First-principles data

Within PBEsol on r2SCAN+rVV10 geometries, Si-substituted rutile TiO2 (4 Si_Ti per 8-f.u. cell) (space group Cm, single quasi-random configuration, relaxed stress-free cell, referred to ideal rutile axes with a ≤ b) (remark: not checked against measurements) is found to have an average Born effective charge of O along the a axis of -2.41 e, an average O Born charge Z* parallel to b of -2.41 e and a Born effective charge along c averaged over all O ions of -2.81 e.